DFT results

FeCoPt (I4mm) by hybrid DFT (HSE06) -> average DOS within approximately ±0.2 eV of the Fermi level 0.349 states/eV per atom, spin polarisation near the Fermi level -39.91 %, maximum local spin moment 3.368 μB
(11-20)-oriented delafossite ScCuO2 surface (R-3m), thickness t = 6.4 Å by DFT (PBEsol) -> surface energy per unit area 1.1 J m-2
CoPd5As (P4/mmm) by EV93 -> average DOS within approximately ±0.4 eV of the Fermi level 0.661 states/eV per atom, maximum local spin moment 2.272 μB
Ru2Co5 (R-3m) by DFT (PBEsol) -> incompressibility 255 GPa
alpha′-Ag3In (Pm-3m), As substituting for In, 1 in 8 by PBEsol+SOC -> substitution energy 0.6 eV
RhCo8S8 (I4/mmm), Fe at the Co position, substitution level 1/16 by HISS -> average DOS within approximately ±0.4 eV of the Fermi level 0.130 states/eV per atom
Ba2CaF6 (Immm), (010) surface, 5.9 Å film by DFT (r2SCAN) -> surface energy per unit area 0.7 J m-2
(10-10)-oriented Y2Co3Ge surface (P6_3/mmc), thickness t = 4.5 Å by HSE12s -> net magnetic moment μ 0.8 μB per atom
(001)-oriented Sc3Se2S surface (Immm), thickness t = 11.4 Å by hybrid DFT (HSE06) -> theoretical electronic band gap 0.0 eV
La3RuTe (C2/m) by DFT (PBEsol) -> heat of formation -0.7 eV/atom
CdZn2S2Se (R3m), (11-20) surface, 3.9 Å film by MVS -> IP 6.6 eV
Ba2MgAg7 (P-4m2), neutral Mg-on-Ag antisite (site 5 of 5), 30-atom cell by DFT (PBEsol) -> average DOS within approximately ±0.4 eV of the Fermi level 0.444 states/eV per atom
chalcopyrite CdSiP2, Fe at the Cd position, substitution level 1/10 by DFT (r2SCAN) -> total spin moment ms of the cell 4 μB, maximum local spin moment 3.288 μB
Pd5Ni (P4/mmm), (110) surface, 7.7 Å film by DFT (PBEsol) -> net magnetic moment μ 0.4 μB per atom
BeHg3S4 (I-42m) by DFT (PBEsol) -> direction-averaged hole mass mh (harmonic mean) 0.164 m_e, modulus of rigidity (Hill average) 23.06 GPa, VRH-averaged elastic modulus E 62.19 GPa, elastic tensor component C11 88.03 GPa, elastic tensor component C12 59.10 GPa
AsSeCl, neutral Cl-site vacancy in a sheet, calculated in a cell of 36 atoms by DFT (LDA) (remark: doubtful: the smearing may have much effect on the result) -> E_vac − EF 5.4 eV
In2SeS (Pmn2_1), nanosheet, 3-layer stack by HSE06+D3 -> theoretical Eg (direct) 1.817 eV
BaPd6Si4 (P-6m2), neutral Si-site vacancy (9-fold site), calculated in a cell of 33 atoms by hybrid DFT (HSE06) -> average DOS within approximately ±0.4 eV of the Fermi level 0.300 states/eV per atom
(001)-oriented perovskite YRuO3 surface, thickness t = 5.1 Å by HSEsol (remark: doubtful: this k-mesh is coarse for a metal) -> conduction band minimum below the vacuum level 4.0 eV
ZrSn3SSe7 (P1), Cl at the Se position (site 1 of 7), substitution level 1/14 by HSE06+D3(BJ) -> theoretical energy separation between the highest filled and lowest empty states 0.000 eV
(100)-oriented Ta3Ni4 surface (I4/mmm), thickness t = 4.7 Å by MACE-MPA-0 (machine-learned potential) -> surface energy per unit area 2.6 J m-2
Zr5CuSb3 (P6_3/mcm), Au at the Cu position, substitution level 1/4 by DFT (r2SCAN) -> substitution energy -0.5 eV
CsScS2 (R-3m), neutral S-site vacancy, calculated in a cell of 28 atoms by DFT (r2SCAN) -> mean radial displacement of the defect's first coordination shell (positive outward) 0.202 angstrom, max. displacement of host atoms 0.203 angstrom
LaTeSe2O (P4/nmm), (100) surface, 8.2 Å film by hybrid DFT (HSE06) (remark: doubtful: it includes the strain energy of another functional's geometry) -> surface energy per unit area 0.6 J m-2